Computed values

Calculations on an O atom (bonded to 1 In and 2 Zn; 3.10 Å from the defect) at an O vacancy holding two H (charge 0; as two H on metals; the missing O was bonded to 2 Ga and 1 Zn; nearest metals Zn at 1.7 Å, Ga at 2.0 Å, Ga at 2.7 Å, Zn at 2.8 Å and Zn at 3.5 Å) in low-density amorphous InGaZnO4 (5.24 g/cm³) with HSE06 on r2SCAN geometries (remark: such values missed their lab check; a learned potential made the glass; includes a lasting rearrangement of the glass) yield a quadrupole coupling C_Q of ¹⁷O of 4.28 MHz.